With PBEsol, quasi-harmonic to first order, we obtain for PrB2C2 (P4/mbm) an orientationally averaged linear TEC α at T = 300 K (GGA-PBEsol) of 5.6 ppm/K, a mean linear CTE (300–1000 K, PBEsol) of 7.0 ppm/K and a thermodynamic Gruneisen parameter γ_th from PBEsol at T = 300 K of 1.19.
Calculations on rhombohedral sodium strontium phosphide Na₄SrP₂ (#166) with an independent-particle absorption spectrum (r²SCAN+rVV10, shifted to HSE06's gap) yield a threshold energy hν for an absorption coefficient of 1 per micron of 1.62 eV, an electronic contribution to the relative permittivity at the independent-particle level of 6.83, a spread of the absorption onset energy E_onset between polarisations of 0.09 eV and a computed offset of the absorption edge above E_g of 0.08 eV.